Calculated properties

According to HSE06, a substitutional La impurity at the Zr site in monoclinic ZrO2 (charge +1, spin 1, about C1 symmetry, nucleus: La with 7 O at 2.32 to 2.42 Å, part of the defect, 2.35 Å from the atom with the most spin) (remark: a lower, rearranged state exists) has a Voronoi spin population of the atom of 0.036 electrons, a s-projected spin magnetization within the atom's PAW sphere of 0.005 electrons, a N_p↑ − N_p↓ in the atom's PAW sphere of 0.024 electrons, a N_d↑ − N_d↓ in the atom's PAW sphere of 0.003 electrons and a f-orbital spin population in the atom's PAW sphere of 0.005 electrons.